Task: estimate the perturbation theory (r2SCAN) result for ScIn3S6 in I41/amd (temperature: 900, bands: hse06, carriers: holes, doping: 19).
Answer: electronic permittivity, as AMSET was given it 6.4

Q: What does perturbation theory (r2SCAN) give for CaMgS$_{2}$ in R$\bar{3}$m?
A: The electronic permittivity, as AMSET was given it is 4.8.

Task: estimate the perturbation theory (r2SCAN) result for ordered Ga$_{0.5}$Al$_{0.5}$N in P3m1.
Answer: electronic permittivity, as AMSET was given it 4.8

Task: estimate the perturbation theory (r2SCAN) result for AgCuCdSiTe4 in I-4.
Answer: electronic permittivity, as AMSET was given it 9.9

Task: estimate the perturbation theory (r2SCAN) result for Bi$_{2}$OS$_{2}$ in C2/m.
Answer: electronic permittivity, as AMSET was given it 8.4

Task: estimate the perturbation theory (r2SCAN) result for Na2PtC2 in P-3m1.
Answer: electronic permittivity, as AMSET was given it 9.5

Task: estimate the perturbation theory (r2SCAN) result for NaSb3O4Br2 in Amm2.
Answer: electronic permittivity, as AMSET was given it 5.5

Q: What does perturbation theory (r2SCAN) give for BiSb$_{3}$Te$_{6}$ in Pm?
A: The electronic permittivity, as AMSET was given it is 32.7.

Q: What does perturbation theory (r2SCAN) give for Ag2Ga2Te3S in C2?
A: The electronic permittivity, as AMSET was given it is 9.0.

Task: estimate the perturbation theory (r2SCAN) result for Li2CdSnS4 in Pmn21.
Answer: electronic permittivity, as AMSET was given it 4.6

Q: What does perturbation theory (r2SCAN) give for Ba$_{5}$OS$_{4}$ in I4?
A: The electronic permittivity, as AMSET was given it is 4.3.

Q: What does perturbation theory (r2SCAN) give for ordered CdGe$_{0.5}$Si$_{0.5}$P$_{2}$ in I$\bar{4}$?
A: The electronic permittivity, as AMSET was given it is 10.2.

Task: estimate the perturbation theory (r2SCAN) result for LiBC$_{4}$N$_{4}$ in P$\bar{4}$3m.
Answer: electronic permittivity, as AMSET was given it 2.1

Q: What does perturbation theory (r2SCAN) give for Cu$_{2}$MgIn$_{2}$S$_{5}$ in Cm?
A: The electronic permittivity, as AMSET was given it is 7.3.

Task: estimate the perturbation theory (r2SCAN) result for K2SnSe3 in P-1.
Answer: electronic permittivity, as AMSET was given it 4.3

Task: estimate the perturbation theory (r2SCAN) result for Ag3VO4 in C2/c.
Answer: electronic permittivity, as AMSET was given it 5.7

Task: estimate the perturbation theory (r2SCAN) result for Cu$_{2}$BeSiTe$_{4}$ in I$\bar{4}$ (temperature: 600, bands: hse06, carriers: holes, doping: 19).
Answer: electronic permittivity, as AMSET was given it 10.5

Task: estimate the perturbation theory (r2SCAN) result for gamma-GeTe.
Answer: electronic permittivity, as AMSET was given it 17.8

Q: What does perturbation theory (r2SCAN) give for MgZnS2 in Pna21 (temperature: 900, bands: hse06, carriers: electrons, doping: 19)?
A: The electronic permittivity, as AMSET was given it is 4.5.

Q: What does perturbation theory (r2SCAN) give for inverse spinel Zn$_{2}$SnO$_{4}$ in Imma?
A: The electronic permittivity, as AMSET was given it is 4.1.

Task: estimate the perturbation theory (r2SCAN) result for Ge$_{3}$P$_{4}$ in P$\bar{4}$3m.
Answer: electronic permittivity, as AMSET was given it 14.1

Q: What does perturbation theory (r2SCAN) give for BeAs$_{2}$ in I4$_{1}$22?
A: The electronic permittivity, as AMSET was given it is 14.8.

Task: estimate the perturbation theory (r2SCAN) result for stishovite (SiO$_{2}$).
Answer: electronic permittivity, as AMSET was given it 3.3

Q: What does perturbation theory (r2SCAN) give for LiSbTeO$_{6}$ in R3 (temperature: 600, bands: hse06, carriers: electrons, doping: 19)?
A: The electronic permittivity, as AMSET was given it is 4.1.